DFT results

r2SCAN meta-GGA run on tetragonal FeCo₂NiN (iron cobalt nickel nitride) in #123 finished: electric field gradient (EFG) Vzz at iron nuclei = -6.72 ×10²¹ V/m², EFG asymmetry (Fe) = 0.00, electric field gradient (EFG) Vzz at cobalt nuclei = 3.31 ×10²¹ V/m², EFG asymmetry (Co) = 0.56, Co quadrupolar coupling constant CQ (absolute value) = 33.6 MHz, maximum cobalt nuclear quadrupole resonance (NQR) frequency = 6.97 MHz
r2SCAN meta-GGA run on monoclinic La-Ni-Al compound La₃Ni₄Al₇ in #12 finished: interband ε2 at 3 eV = 14, interband ε2 at 5 eV = 8.9
r2SCAN meta-GGA run on cubic Ti-Rh-Ir-In compound TiRhIrIn in #216 finished: real part of the dielectric constant at a wavelength of 633 nm = 9.6, Im(ε) at 633 nm = 22
r2SCAN meta-GGA run on cubic Sc₂PdGe (scandium palladium germanide) in #225 finished: Fermi-level DOS projected onto Sc 3d orbitals (per eV per Sc atom) = 0.80, Fermi-level DOS projected onto Pd 4d orbitals (per eV per Pd atom) = 0.17, Fermi-level DOS projected onto Ge 4s orbitals (per eV per Ge atom) = 0.028, Fermi-level DOS projected onto Ge 4p orbitals (per eV per Ge atom) = 0.085